Formula  Space group  Case  Method  Remark  Result
ordered Mg0.5Zn0.5La2  P4/mmm  Al substitutional on Mg, 1 in 4  rev-vdW-DF2  -  ΔE_sub -0.5 eV
strontium cadmium bismuth antimonide Sr4Cd2Bi3Sb  Cm  -  MACE-MPA-0 (machine-learned potential)  -  polycrystalline transverse sound velocity 1.507 km s⁻¹; Debye temperature from elastic constants 152.7 K
nickel indium telluride Ni5InTe  P4/mmm  Se substitutional on Te, 1 in 4  PET-MAD-S 1.6 (machine-learned potential)  -  ΔE_sub -0.2 eV
rubidium lithium vanadium sulfide Rb2LiVS4  Fddd  Sn substitutional on vanadium, 1 in 4  PBEsol  -  cell parameter a 5.805 angstrom; cell length b 13.04 angstrom; c lattice constant 23.19 angstrom; average distance from the impurity site to the 4 nearest atoms 2.392 angstrom; relative change in volume per atom 1.484 %
calcium palladium nitride Ca4Pd2N  I4/mmm  -  PBEsol  -  DOS within ~0.4 eV of E_F 0.433 states/eV per atom
Ta2Mo3  P4/mmm  (110) surface, 9.0 Å film  r2SCAN+SOC  doubtful: it includes the strain energy of another functional's geometry  specific surface energy 2.9 J/m2
TiPtO4  I41md  (100) surface, 9.7 Å film  vdW-DF2  -  electron work function 7.0 eV
CsTlTeSe2  C2/m  -  r2SCAN  -  formation energy -0.6 eV/atom
TaFePt2 intermetallic  I4/mmm  (100)-oriented surface, 5.7 Å film  r2SCAN  -  net magnetization 0.8 μB/atom
iron cobalt boride Fe5Co3B8  Pm  neutral vacancy on the B sublattice (site 6 of 8), 32-atom cell, from the pure elements  MACE-MPA-0 (machine-learned potential)  -  energy of formation 1.0 eV
MnIr2Al4 intermetallic  -  thin film exposing the (0001) face, about 13 Å thick (on the ordered crystal's own axes), with Sn for the outermost Al  HSE03  doubtful  electron work function 4.5 eV
palladium silver thallium chloride PdAgTl2Cl6  Fm-3m  neutral Tl antisite on the Ag site, 40-atom cell  MGGAC  -  DOS within ~0.4 eV of E_F 0.248 states/eV per atom
Au2SnBi intermetallic  P-6m2  -  r2SCAN+SOC  -  DOS within ~0.4 eV of E_F 0.399 states/eV per atom
ordered Hf0.5Ti0.5TaGe  I4mm  Sc substitutional on Ta, 1 in 10  PBEsol  -  DOS within ~0.4 eV of E_F 0.587 states/eV per atom
Ti2Pt9In  P4/mmm  neutral Pt vacancy (site 4 of 4), 24-atom cell  optB88-vdW  -  DOS within ~0.4 eV of E_F 0.451 states/eV per atom
Fe4Pt3Ni5 intermetallic  Pm  neutral vacancy on the Fe sublattice (next to 2 Fe, 6 Ni and 4 Pt), 24-atom cell, from the pure elements  r2SCAN  doubtful: it includes the strain energy of another functional's geometry  energy of formation 1.4 eV
VPd7  I4/mmm  -  PBEsol  -  bulk modulus 211 GPa
AlB2-type magnesium diboride  -  Ag substitutional on Mg, 1 in 24  r2SCAN  -  DOS within ~0.4 eV of E_F 0.206 states/eV per atom
Rb2MgCl2Br2  I4/mmm  (001)-oriented surface, 8.4 Å film  PBEsol+D3(BJ)  -  electron affinity χ 1.7 eV
Zn3Cd3B2P2O14  P1  -  HSE06+BSE  -  refractive index n at 589 nm with electron-hole interaction 1.790
ZrNbFeCo3 intermetallic  R3m  -  r2SCAN  -  DOS within ~0.4 eV of E_F 1.135 states/eV per atom; spin polarisation near the Fermi level -10.57 %
AgBSe2  -  2D sheet  HSE12  -  theoretical widest gap in the density of states around E_F 2.571 eV; theoretical occupied-unoccupied gap 2.571 eV
CoAsTe  P2_13  (001)-oriented surface, 14.8 Å film  LDA  doubtful: it includes the strain energy of another functional's geometry  specific surface energy 1.1 J/m2
RuAl6 intermetallic  Cmcm  Fe substitutional on Ru, 1 in 4  LDA  -  DOS within ~0.4 eV of E_F 0.300 states/eV per atom